Calculated properties

Compound; Symmetry; Case; Functional; Remark; Surface energy [J/m^2]; experimental value
C40 niobium disilicide(0001) surface; P6222; 4.4 Å slab; PET-MAD-S 1.6 (machine-learned potential); -; 2.2; -
calcium aluminum silicide (CaAl2Si2); P-3m1; (11-20)-oriented surface, 4.1 Å slab; GGA-PBEsol; -; 1.0; -
titanium(IV) oxide (TiO2); Pnma; (010)-oriented surface, 3.8 Å slab; GGA-PBE; -; 0.3; TiO2 (rutile, P42/mnm): mean surface energy = 2.2 J/m² (calorimetry)
platinum palladium silicide (PtPdSi); I-4m2; (100)-oriented surface, 6.1 Å slab; MACE-MPA-0 (machine-learned potential); doubtful; 1.3; -
Ti2MoAl; Fm-3m; (110) surface, 6.7 Å film; GGA-PBE; doubtful: it includes the strain energy of another functional's geometry; 2.1; -
molybdenum chromium germanide (MoCr2Ge6); C222; (001)-oriented surface, 13.4 Å slab; GGA-PBEsol; doubtful: it includes the strain energy of another functional's geometry; 1.4; -
lithium iron phosphide (LiFeP); P4/nmm; (100)-oriented surface, 9.1 Å slab; PET-OMat-S (machine-learned potential); -; 1.5; -
W; Im-3m; (110) surface, 20.1 Å film; spline MEAM (force field); -; 2.9; W (Im-3m): mean surface energy = 2.9 J/m² (crystal-vapor)